First-principles data

HfZrS2Se2 [P21/m], sheet, 2 layers
functional: r2SCAN+D3(BJ)
remark: doubtful: the k-points may have missed a band edge, or a crossing of bands
theoretical bandgap energy: 1.0 eV

Ga4Al4N7P [Cm], neutral Ga vacancy (site 2 of 4), 32-atom cell
functional: LDA
remark: doubtful: the moment doesn't fit the electron count, so bands are partly filled on this k-mesh
total spin moment per cell: 1.863 μB
largest atomic spin magnetic moment: 0.358 μB

Co₂AsTe₂, Al_As in a sheet, 1-in-7 replacement
functional: r²SCAN
a-axis length: 3.619 Å
distance between the outermost atomic planes: 5.414 Å
⟨dNN⟩ (dopant site, 6-fold coordination): 2.509 Å
per-atom area change ΔA/A0: 0.077 %

Au2CuZn4 [R-3m]
functional: PBEsol
lowest optical phonon frequency at Γ (imaginary shown as negative): 27.00 cm^-1

Al₂InBP₄ [Amm2, #38]
functional: HSE06
elastic Debye temperature θD: 500.6 K

CoB₂SnO₆ [R-3, #148], F_O, 1-in-18 replacement
functional: LDA
total spin moment per cell: 8 μB
largest atomic spin magnetic moment: 2.415 μB

L21 AlCo₂Ta, Ni_Co, 1-in-16 replacement
functional: BEEF-vdW
N(E) within ~0.4 eV of EF: 0.494 states/eV per atom
spin polarization ratio near the Fermi energy: 5.32 %
total spin moment per cell: 14.48 μB
largest atomic spin magnetic moment: 1.042 μB

Al₃InP₂Sb₂ [R3m, #160], (11-20) surface, film thickness 6.3 Å
functional: PBEsol
surface energy: 0.7 J m-2